First-principles data

1. Pb4SnSe2Te3 (space group I4mm), (100) surface, 6.7 Å film: HSE06 hybrid DFT ionization potential 4.47 eV